DFT results

hydroxylated MgO(111), with 13.1 bridging OH per nm², Cl atom (bonded to Si; accepting 2 H bonds from O; Cl-Si 2.39 Å) of intact adsorbed SiH2Cl2, coverage 1.09 per nm² by r2SCAN+rVV10 (remark: at best metastable, as a reacted form is lower; a bond of the surface opens) → shortest H···acceptor distance among hydrogen bonds accepted from O 2.20 Å, height h above the top non-H atom of the adsorbate-free slab 2.7 Å